Calculated properties

formula, space group, system, method, remark, result
"Ag occupying a single Ru vacancy in CsCl-type RuSi, 2.2 Å below the mixed Ru–Si termination of the (110) surface", -, -, rev-vdW-DF2, "this method missed its lab check on pure metals; reference state: run without spin, though it may be magnetic", "segregation energy (from the like site 4.2 Å deep, negative if this site is favored) -0.65 eV"
CH₂N adspecies on the Si termination of Mo₃Si(110), -, -, optB88-vdW//rev-vdW-DF2, the same calculation in rev-vdW-DF2 missed its lab check, "formation energy (against CH4(g), NH3(g) and H2(g)) 0.92 eV"
amorphous InGaZnO4, -, "O atom (neighbours Zn at 1.97 Å (which has 5 O), Zn at 2.00 Å (4 O), In at 2.12 Å (5 O), Ga at 2.18 Å (5 O); 3.47 Å from the defect) at an O vacancy (charge +1; the missing O was bonded to 2 In, 1 Ga and 1 Zn; nearest metals Zn at 2.2 Å, In at 2.3 Å, In at 2.3 Å, Ga at 2.5 Å and Zn at 3.3 Å)", LAK on r²SCAN geometries, a learned potential made the glass; the structure isn't a minimum in HSE06; it may ionize in a larger cell; this form is never the stable one in HSE06, net s spin on the atom (in its PAW sphere) 0.007 electrons; net p spin on the atom (in its PAW sphere) 0.055 electrons
GaAs (gallium arsenide), No. 216, "uniaxial tension along [100] superimposed on a constant hydrostatic pressure of 8 GPa, other stress components relaxed, stress and strain relative to the hydrostatic state", r2SCAN meta-GGA, -, true tensile stress (at 1% tensile strain) 0.94 GPa; true tensile stress (at 2.5% tensile strain) 2.43 GPa; true tensile stress (at 5% tensile strain) 5.04 GPa; true tensile stress (at 7.5% tensile strain) 7.84 GPa; true tensile stress (at 10% tensile strain) 10.7 GPa; true tensile stress (at 12.5% tensile strain) 13.7 GPa
CH on S's site in free-standing monolayer 2H-MoS2, -, -, rev-vdW-DF2, "a carrier spreads over the cell; a lower bound, as the guest's own compounds aren't counted; not checked against measurements", "formation energy when neutral (Mo-rich, with C from graphite and H from H2 gas) 1.38 eV; formation energy when neutral (S-rich, with C from graphite and H from H2 gas) 2.71 eV"
heavily doped SiGe (F-43m) with 1.56% substitution of Ge by B ([B] = 3.7×10²⁰ cm⁻³), -, "ordered-alloy model without spin-orbit coupling, periodic arrangement of neutral dopant atoms, undoped bulk r2SCAN cell dimensions", TASK on r²SCAN geometries, not checked against measurements, Fermi level below the valence band edge 0.210 eV; Fermi level below the conduction band edge 1.301 eV
bare TiN(100), -, "reaction RuO4 → RuO3* + O* at a full inhibitor layer of trimethoxy(propyl)silane (bound by Si(nPr)(OMe)3 → SiC5H13O2* + CH3O*; 1.7 per nm²), less one molecule per cell,, 1.78 nm² cell, gas at 10 Pa", transition-state theory on rev-vdW-DF2//r²SCAN+rVV10, "not checked against measurements; from a constrained structure, not a true saddle; its electronic state is in doubt; other bonds change too; with estimated vibrations", "log10 of the net rate per site in s⁻¹, ignoring competing reactions (150 °C) 4.3; log10 of the net rate per site in s⁻¹, ignoring competing reactions (250 °C) 4.3; log10 of the net rate per site in s⁻¹, ignoring competing reactions (350 °C) 4.2"
a-InGaZnO (In:Ga:Zn = 2:1:2), -, "In atom (neighbours O at 2.10, 2.12, 2.13, 2.14 and 2.18 Å; nearest metal Zn at 2.97 Å; 2.17 Å from the defect) at an O vacancy (charge +2; the missing O was bonded to 3 In; nearest metals In at 2.2 Å, In at 2.9 Å, In at 3.0 Å, Zn at 3.1 Å and Ga at 3.6 Å)", r²SCAN ΔSCF, "not checked against measurements; a learned potential made the glass; without the cell's charged background, about 0.2 eV higher per unit of positive charge", core-level In 3d binding-energy shift (relative to its element's mean in the defect-free film) 0.44 eV
amorphous In-Ga-Zn oxide (In:Ga:Zn = 1:1:2), -, "O atom (neighbours Zn at 1.97 Å (which has 4 O), Zn at 2.01 Å (3 O), Zn at 2.03 Å (4 O), In at 2.17 Å (6 O); 3.1 Å from the defect) at an O vacancy (charge 0; the missing O was bonded to 1 Ga and 2 Zn; nearest metals Ga at 1.5 Å, Zn at 1.6 Å, Zn at 2.0 Å, Zn at 3.5 Å and Zn at 3.6 Å)", r²SCAN with half a core hole, such values missed their lab check; a learned potential made the glass, shift of the onset of the O K-edge absorption (relative to the same atom without the defect) -0.48 eV; shift of the centroid of the O K-edge absorption (relative to the same atom without the defect) -0.03 eV
α-quartz SiO2(0001) with 9.7 geminal silanols per nm², -, "etch step (*O)SiF3 + COF2(g) → *OCOF + SiF4(g) (COF2 breaking the last Si-O back bond; once the site has reacted with 1 HF), 1.44 nm² cell", transition-state theory on HSE06-D3(BJ)//r²SCAN+rVV10, r2SCAN+rVV10 missed its lab check on barriers, "log10 of the rate of crossing the barrier in s⁻¹ (from the gas at 1 Torr, per free site, 25 °C) -49.5; log10 of the rate of crossing the barrier in s⁻¹ (from the gas at 1 Torr, per free site, 250 °C) -28.7; log10 of the rate of crossing the barrier in s⁻¹ (from the gas at 1 Torr, per free site, 600 °C) -17.4; log10 of the rate constant of crossing the barrier in s⁻¹ (from the adsorbed state, 25 °C) -41.0; log10 of the rate constant of crossing the barrier in s⁻¹ (from the adsorbed state, 250 °C) -19.2"
Rh(111) at a terrace loading of 4.0 Br/nm², -, "etch step *RhBr2 + *Br → RhBr3(g) (the Rh is an adatom, and takes Br from the terrace), surface area of 0.99 nm² per cell", r²SCAN+rVV10, not checked against measurements; r2SCAN+rVV10's magnetism here may be an artefact; the product is barely a minimum, "reaction energy (to the adsorbed products, before desorption) 0.82 eV"
gas-phase Ni–I bond cleavage in NiI⁻ yielding Ni⁻ + I, -, -, ωB97M-V//ωB97X-D3(BJ), "not checked against measurements; includes a large, rough spin-orbit shift; the double hybrid and the other functionals disagree; a ground state's spin is unsure", dissociation energy at 0 K 3.25 eV
a-InGaZnO (In:Ga:Zn = 3:1:2), -, "O atom (bonded to 1 In and 2 Zn at 1.87 to 2.07 Å), sample 5, generated by quenching, no defect introduced", r2SCAN meta-GGA, such values missed their lab check; a learned potential made the glass, quadrupole coupling C_Q of ¹⁷O 4.82 MHz; field-gradient asymmetry η 0.44
gaseous BMe2⁻, -, "singlet, anion of: dimethylboron", ωB97X-D3(BJ), -, zero-point energy 1.972 eV
gaseous SnH3Et, -, name: ethyltrihydridotin, ωB97M-V without VV10//ωB97X-D3(BJ), -, dipole moment 0.92 D
gaseous TaHCl2, -, name: dichlorohydridotantalum, ωB97M-V//ωB97X-D3(BJ), -, ground-state spin multiplicity 3